When an Al atom (in C2H6Al; bonded to 2 C, and to 2 O of the surface) of reacted AlMe3 (split into C2H6Al (on O) and CH3 (on Al)) on amorphous Al<sub>2</sub>O<sub>3</sub> bearing 7.2 OH groups per square nanometer (0.90 nm⁻² coverage) is calculated with r2SCAN on r2SCAN+rVV10 geometries (remark: one small patch, and a learned potential made the glass; the surface is metastable, as it has a lower form; other products may be lower), the Bader effective charge of aluminum in the ground state is 2.35 e, the final-state Bader charge of Al, including the core-hole charge is 2.51 e and the core-hole-induced increase in the adsorbate's Bader electron count (overestimates CT) is 0.27.